First-principles data

formula; space group; method; calculated minimum direct band gap [eV]
NaLiNiP2; #63; DFT-HSE06; 0.95
AgFeO(SO4); C2/c; DFT-r2SCAN; 1.03